Relaxed structures from a DFT study of Ti5Si3 (P63/mcm); Mn5Si3-type structure, in tension along [2-1-10]

They can include metastable forms, forms that only their symmetry keeps from distorting, and reference structures, such as a clean host or a free molecule. Many lattices were held, and may come from another functional.

The crystal (Ti5Si3), relaxed in r2SCAN with its tensile strain held at 1% and its other strains free:
{"group": "Cmcm", "cell": {"a": 12.849, "b": 7.52, "c": 5.105}, "sites": [["Si", "4c", 0, 0.3908, 0.75], ["Si", "8g", 0.196, 0.1965, 0.25], ["Ti", "4c", 0, 0.2539, 0.25], ["Ti", "8e", 0.1671, 0.5, 0], ["Ti", "8g", 0.1249, 0.1242, 0.75]]}

The crystal (Ti5Si3), relaxed in r2SCAN with its tensile strain held at 2.5% and its other strains free:
{"group": "Cmcm", "cell": {"a": 12.783, "b": 7.632, "c": 5.097}, "sites": [["Si", "4c", 0, 0.3892, 0.75], ["Si", "8g", 0.1961, 0.1973, 0.25], ["Ti", "4c", 0, 0.2583, 0.25], ["Ti", "8e", 0.1677, 0.5, 0], ["Ti", "8g", 0.1242, 0.1224, 0.75]]}

The crystal (Ti5Si3), relaxed in r2SCAN with its tensile strain held at 5% and its other strains free:
{"group": "Cmcm", "cell": {"a": 12.68, "b": 7.818, "c": 5.085}, "sites": [["Si", "4c", 0, 0.3866, 0.75], ["Si", "8g", 0.1963, 0.1985, 0.25], ["Ti", "4c", 0, 0.2642, 0.25], ["Ti", "8e", 0.1685, 0.5, 0], ["Ti", "8g", 0.1231, 0.1199, 0.75]]}

The crystal (Ti5Si3), relaxed in r2SCAN with its tensile strain held at 7.5% and its other strains free:
{"group": "Cmcm", "cell": {"a": 12.587, "b": 8.004, "c": 5.073}, "sites": [["Si", "4c", 0, 0.3841, 0.25], ["Si", "8g", 0.1965, 0.1995, 0.75], ["Ti", "4c", 0, 0.2705, 0.75], ["Ti", "8e", 0.1694, 0.5, 0], ["Ti", "8g", 0.122, 0.1177, 0.25]]}

The crystal (Ti5Si3), relaxed in r2SCAN with its tensile strain held at 10% and its other strains free:
{"group": "Cmcm", "cell": {"a": 12.509, "b": 8.19, "c": 5.062}, "sites": [["Si", "4c", 0, 0.3823, 0.75], ["Si", "8g", 0.1965, 0.2, 0.25], ["Ti", "4c", 0, 0.275, 0.25], ["Ti", "8e", 0.1703, 0.5, 0], ["Ti", "8g", 0.1213, 0.1167, 0.75]]}

The crystal (Ti5Si3), relaxed in r2SCAN with its tensile strain held at 12.5% and its other strains free:
{"group": "Cmcm", "cell": {"a": 12.434, "b": 8.377, "c": 5.053}, "sites": [["Si", "4c", 0, 0.3803, 0.75], ["Si", "8g", 0.1964, 0.2002, 0.25], ["Ti", "4c", 0, 0.2804, 0.25], ["Ti", "8e", 0.1711, 0.5, 0], ["Ti", "8g", 0.1207, 0.1162, 0.75]]}

The crystal (Ti5Si3), relaxed in r2SCAN with its tensile strain held at 15% and its other strains free:
{"group": "Cmcm", "cell": {"a": 12.368, "b": 8.563, "c": 5.046}, "sites": [["Si", "4c", 0, 0.3793, 0.75], ["Si", "8g", 0.1961, 0.2, 0.25], ["Ti", "4c", 0, 0.284, 0.25], ["Ti", "8e", 0.172, 0.5, 0], ["Ti", "8g", 0.1204, 0.1171, 0.75]]}

The crystal (Ti5Si3), relaxed in r2SCAN with its tensile strain held at 17.5% and its other strains free:
{"group": "Cmcm", "cell": {"a": 12.3, "b": 8.749, "c": 5.036}, "sites": [["Si", "4c", 0, 0.3782, 0.75], ["Si", "8g", 0.1959, 0.1996, 0.25], ["Ti", "4c", 0, 0.289, 0.25], ["Ti", "8e", 0.1728, 0.5, 0], ["Ti", "8g", 0.1198, 0.1184, 0.75]]}

The crystal (Ti5Si3), relaxed in r2SCAN with its tensile strain held at 22.5% and its other strains free:
{"group": "Cmcm", "cell": {"a": 12.174, "b": 9.121, "c": 5.038}, "sites": [["Si", "4c", 0, 0.3839, 0.75], ["Si", "8g", 0.1928, 0.1948, 0.25], ["Ti", "4c", 0, 0.2979, 0.25], ["Ti", "8e", 0.1756, 0.5, 0], ["Ti", "8g", 0.1193, 0.1372, 0.75]]}

The crystal (Ti5Si3), relaxed in r2SCAN with its tensile strain held at 20% and its other strains free:
{"group": "Cmcm", "cell": {"a": 12.236, "b": 8.935, "c": 5.035}, "sites": [["Si", "4c", 0, 0.3802, 0.75], ["Si", "8g", 0.1947, 0.1982, 0.25], ["Ti", "4c", 0, 0.2935, 0.25], ["Ti", "8e", 0.1742, 0.5, 0], ["Ti", "8g", 0.1194, 0.1255, 0.75]]}

The crystal (Ti5Si3), relaxed in PBEsol with its tensile strain held at 1% and its other strains free:
{"group": "Cmcm", "cell": {"a": 12.78, "b": 7.481, "c": 5.063}, "sites": [["Si", "4c", 0, 0.3913, 0.75], ["Si", "8g", 0.1963, 0.1969, 0.25], ["Ti", "4c", 0, 0.2531, 0.25], ["Ti", "8e", 0.1671, 0.5, 0], ["Ti", "8g", 0.1244, 0.1236, 0.75]]}

The crystal (Ti5Si3), relaxed in PBEsol with its tensile strain held at 2.5% and its other strains free:
{"group": "Cmcm", "cell": {"a": 12.712, "b": 7.592, "c": 5.054}, "sites": [["Si", "4c", 0, 0.3896, 0.75], ["Si", "8g", 0.1964, 0.1978, 0.25], ["Ti", "4c", 0, 0.2577, 0.25], ["Ti", "8e", 0.1677, 0.5, 0], ["Ti", "8g", 0.1237, 0.1218, 0.75]]}

The crystal (Ti5Si3), relaxed in PBEsol with its tensile strain held at 5% and its other strains free:
{"group": "Cmcm", "cell": {"a": 12.607, "b": 7.777, "c": 5.041}, "sites": [["Si", "4c", 0, 0.3868, 0.75], ["Si", "8g", 0.1966, 0.199, 0.25], ["Ti", "4c", 0, 0.2644, 0.25], ["Ti", "8e", 0.1686, 0.5, 0], ["Ti", "8g", 0.1225, 0.1192, 0.75]]}

The crystal (Ti5Si3), relaxed in PBEsol with its tensile strain held at 7.5% and its other strains free:
{"group": "Cmcm", "cell": {"a": 12.513, "b": 7.962, "c": 5.029}, "sites": [["Si", "4c", 0, 0.3843, 0.75], ["Si", "8g", 0.1968, 0.2001, 0.25], ["Ti", "4c", 0, 0.2705, 0.25], ["Ti", "8e", 0.1695, 0.5, 0], ["Ti", "8g", 0.1214, 0.1171, 0.75]]}

The crystal (Ti5Si3), relaxed in PBEsol with its tensile strain held at 10% and its other strains free:
{"group": "Cmcm", "cell": {"a": 12.434, "b": 8.147, "c": 5.016}, "sites": [["Si", "4c", 0, 0.3824, 0.75], ["Si", "8g", 0.1968, 0.2007, 0.25], ["Ti", "4c", 0, 0.275, 0.25], ["Ti", "8e", 0.1704, 0.5, 0], ["Ti", "8g", 0.1207, 0.1161, 0.75]]}

The crystal (Ti5Si3), relaxed in PBEsol with its tensile strain held at 12.5% and its other strains free:
{"group": "Cmcm", "cell": {"a": 12.356, "b": 8.333, "c": 5.006}, "sites": [["Si", "4c", 0, 0.3806, 0.75], ["Si", "8g", 0.1968, 0.2011, 0.25], ["Ti", "4c", 0, 0.2802, 0.25], ["Ti", "8e", 0.1713, 0.5, 0], ["Ti", "8g", 0.1201, 0.1158, 0.75]]}

The crystal (Ti5Si3), relaxed in PBEsol with its tensile strain held at 15% and its other strains free:
{"group": "Cmcm", "cell": {"a": 12.286, "b": 8.518, "c": 4.996}, "sites": [["Si", "4c", 0, 0.3796, 0.25], ["Si", "8g", 0.1967, 0.2012, 0.75], ["Ti", "4c", 0, 0.2845, 0.75], ["Ti", "8e", 0.1722, 0.5, 0], ["Ti", "8g", 0.1196, 0.1167, 0.25]]}

The crystal (Ti5Si3), relaxed in PBEsol with its tensile strain held at 17.5% and its other strains free:
{"group": "Cmcm", "cell": {"a": 12.214, "b": 8.703, "c": 4.988}, "sites": [["Si", "4c", 0, 0.3789, 0.75], ["Si", "8g", 0.1964, 0.201, 0.25], ["Ti", "4c", 0, 0.2891, 0.25], ["Ti", "8e", 0.1732, 0.5, 0], ["Ti", "8g", 0.119, 0.1186, 0.75]]}

The crystal (Ti5Si3), relaxed in PBEsol with its tensile strain held at 22.5% and its other strains free:
{"group": "Cmcm", "cell": {"a": 12.089, "b": 9.073, "c": 4.98}, "sites": [["Si", "4c", 0, 0.3857, 0.75], ["Si", "8g", 0.1942, 0.1993, 0.25], ["Ti", "4c", 0, 0.2995, 0.25], ["Ti", "8e", 0.1768, 0.5, 0], ["Ti", "8g", 0.1176, 0.1369, 0.75]]}

The crystal (Ti5Si3), relaxed in PBEsol with its tensile strain held at 20% and its other strains free:
{"group": "Cmcm", "cell": {"a": 12.15, "b": 8.888, "c": 4.983}, "sites": [["Si", "4c", 0, 0.3812, 0.75], ["Si", "8g", 0.1956, 0.2004, 0.25], ["Ti", "4c", 0, 0.294, 0.25], ["Ti", "8e", 0.1747, 0.5, 0], ["Ti", "8g", 0.1183, 0.1256, 0.75]]}

The crystal (Ti5Si3), relaxed in PBEsol with its tensile strain held at 25% and its other strains free:
{"group": "Cmcm", "cell": {"a": 12.039, "b": 9.258, "c": 4.975}, "sites": [["Si", "4c", 0, 0.3925, 0.75], ["Si", "8g", 0.1923, 0.198, 0.25], ["Ti", "4c", 0, 0.3051, 0.25], ["Ti", "8e", 0.1793, 0.5, 0], ["Ti", "8g", 0.1169, 0.1523, 0.75]]}

The crystal (Ti5Si3), relaxed in RPBE with its tensile strain held at 1% and its other strains free:
{"group": "Cmcm", "cell": {"a": 12.971, "b": 7.591, "c": 5.164}, "sites": [["Si", "4c", 0, 0.3907, 0.75], ["Si", "8g", 0.196, 0.1965, 0.25], ["Ti", "4c", 0, 0.2541, 0.25], ["Ti", "8e", 0.1671, 0.5, 0], ["Ti", "8g", 0.125, 0.1242, 0.75]]}

The crystal (Ti5Si3), relaxed in RPBE with its tensile strain held at 2.5% and its other strains free:
{"group": "Cmcm", "cell": {"a": 12.904, "b": 7.704, "c": 5.156}, "sites": [["Si", "4c", 0, 0.3891, 0.75], ["Si", "8g", 0.1961, 0.1973, 0.25], ["Ti", "4c", 0, 0.2584, 0.25], ["Ti", "8e", 0.1676, 0.5, 0], ["Ti", "8g", 0.1243, 0.1226, 0.75]]}

The crystal (Ti5Si3), relaxed in RPBE with its tensile strain held at 5% and its other strains free:
{"group": "Cmcm", "cell": {"a": 12.801, "b": 7.892, "c": 5.142}, "sites": [["Si", "4c", 0, 0.1135, 0.25], ["Si", "8g", 0.1963, 0.3016, 0.75], ["Ti", "4c", 0, 0.2352, 0.75], ["Ti", "8e", 0.1685, 0, 0], ["Ti", "8g", 0.1232, 0.38, 0.25]]}

The crystal (Ti5Si3), relaxed in RPBE with its tensile strain held at 7.5% and its other strains free:
{"group": "Cmcm", "cell": {"a": 12.708, "b": 8.08, "c": 5.131}, "sites": [["Si", "4c", 0, 0.1157, 0.25], ["Si", "8g", 0.1965, 0.3007, 0.75], ["Ti", "4c", 0, 0.2296, 0.75], ["Ti", "8e", 0.1694, 0, 0], ["Ti", "8g", 0.1222, 0.3818, 0.25]]}

The crystal (Ti5Si3), relaxed in RPBE with its tensile strain held at 10% and its other strains free:
{"group": "Cmcm", "cell": {"a": 12.63, "b": 8.268, "c": 5.119}, "sites": [["Si", "4c", 0, 0.3823, 0.75], ["Si", "8g", 0.1965, 0.1998, 0.25], ["Ti", "4c", 0, 0.2753, 0.25], ["Ti", "8e", 0.1702, 0.5, 0], ["Ti", "8g", 0.1215, 0.1172, 0.75]]}

The crystal (Ti5Si3), relaxed in RPBE with its tensile strain held at 12.5% and its other strains free:
{"group": "Cmcm", "cell": {"a": 12.553, "b": 8.456, "c": 5.11}, "sites": [["Si", "4c", 0, 0.1193, 0.25], ["Si", "8g", 0.1964, 0.3, 0.75], ["Ti", "4c", 0, 0.22, 0.75], ["Ti", "8e", 0.1711, 0, 0], ["Ti", "8g", 0.121, 0.3828, 0.25]]}

The crystal (Ti5Si3), relaxed in RPBE with its tensile strain held at 15% and its other strains free:
{"group": "Cmcm", "cell": {"a": 12.487, "b": 8.643, "c": 5.101}, "sites": [["Si", "4c", 0, 0.1204, 0.25], ["Si", "8g", 0.1962, 0.3002, 0.75], ["Ti", "4c", 0, 0.2155, 0.75], ["Ti", "8e", 0.1719, 0, 0], ["Ti", "8g", 0.1205, 0.3818, 0.25]]}

The crystal (Ti5Si3), relaxed in RPBE with its tensile strain held at 17.5% and its other strains free:
{"group": "Cmcm", "cell": {"a": 12.414, "b": 8.831, "c": 5.095}, "sites": [["Si", "4c", 0, 0.3792, 0.75], ["Si", "8g", 0.1958, 0.1993, 0.25], ["Ti", "4c", 0, 0.2884, 0.25], ["Ti", "8e", 0.1728, 0.5, 0], ["Ti", "8g", 0.12, 0.1205, 0.75]]}

The crystal (Ti5Si3), relaxed in RPBE with its tensile strain held at 22.5% and its other strains free:
{"group": "Cmcm", "cell": {"a": 12.29, "b": 9.207, "c": 5.095}, "sites": [["Si", "4c", 0, 0.3865, 0.75], ["Si", "8g", 0.1926, 0.1952, 0.25], ["Ti", "4c", 0, 0.3, 0.25], ["Ti", "8e", 0.1763, 0.5, 0], ["Ti", "8g", 0.1192, 0.1419, 0.75]]}

The crystal (Ti5Si3), relaxed in RPBE with its tensile strain held at 20% and its other strains free:
{"group": "Cmcm", "cell": {"a": 12.352, "b": 9.019, "c": 5.092}, "sites": [["Si", "4c", 0, 0.1185, 0.25], ["Si", "8g", 0.1948, 0.302, 0.75], ["Ti", "4c", 0, 0.2063, 0.75], ["Ti", "8e", 0.1744, 0, 0], ["Ti", "8g", 0.1195, 0.3716, 0.25]]}

The crystal (Ti5Si3), relaxed in RPBE with its tensile strain held at 21.88% and its other strains free:
{"group": "Cmcm", "cell": {"a": 12.306, "b": 9.161, "c": 5.093}, "sites": [["Si", "4c", 0, 0.1156, 0.25], ["Si", "8g", 0.1935, 0.3038, 0.75], ["Ti", "4c", 0, 0.202, 0.75], ["Ti", "8e", 0.1756, 0, 0], ["Ti", "8g", 0.1192, 0.363, 0.25]]}

The crystal (Ti5Si3), relaxed in RPBE with its tensile strain held at 20.7% and its other strains free:
{"group": "Cmcm", "cell": {"a": 12.335, "b": 9.072, "c": 5.092}, "sites": [["Si", "4c", 0, 0.1177, 0.25], ["Si", "8g", 0.1944, 0.3026, 0.75], ["Ti", "4c", 0, 0.2048, 0.75], ["Ti", "8e", 0.1748, 0, 0], ["Ti", "8g", 0.1194, 0.3688, 0.25]]}

The crystal (Ti5Si3), relaxed in RPBE with its tensile strain held at 21.25% and its other strains free:
{"group": "Cmcm", "cell": {"a": 12.322, "b": 9.113, "c": 5.09}, "sites": [["Si", "4c", 0, 0.1167, 0.75], ["Si", "8g", 0.1941, 0.3028, 0.25], ["Ti", "4c", 0, 0.2039, 0.25], ["Ti", "8e", 0.1752, 0, 0], ["Ti", "8g", 0.1192, 0.3666, 0.75]]}
